trigonal CoFe2 (P-3m1) (under biaxial strain of +3% in the (0001) plane) was studied in PET-OMat-S (machine-learned potential) (remark: without LO-TO splitting), where its highest optical phonon frequency at Γ equals 276 cm⁻¹.
AlSCl (P3m1) was studied in r2SCAN+D3(BJ) (remark: without LO-TO splitting), where its highest optical phonon frequency at Γ equals 585 cm⁻¹.
orthorhombic Nb5Pb3 (Cmmm) was studied in PET-MAD-S 1.6 (machine-learned potential) (remark: without LO-TO splitting), where its highest optical phonon frequency at Γ equals 227 cm⁻¹.
Within HSE06, AgP3O6 (P2/m) (remark: without LO-TO splitting) is found to have a highest optical phonon frequency at Γ of 926 cm⁻¹.
trigonal ordered In0.5Ga0.5N (P3m1) (pressurized to 6 GPa) was studied in PBEsol (remark: without LO-TO splitting), where its highest optical phonon frequency at Γ equals 679 cm⁻¹.
Within r2SCAN, cubic Al2OSc6 (Fm-3m) (remark: without LO-TO splitting) is found to have a highest optical phonon frequency at Γ of 436 cm⁻¹.
Ca2ZnNi2 (Immm) (on the lattice of Ca2MgNi2) was studied in PET-OMat-S (machine-learned potential) (remark: without LO-TO splitting), where its highest optical phonon frequency at Γ equals 192 cm⁻¹.
rhombohedral AlCTi2 (R-3m) (under biaxial strain of -1% in the (11-20) plane) was studied in PBEsol (remark: without LO-TO splitting), where its highest optical phonon frequency at Γ equals 682 cm⁻¹.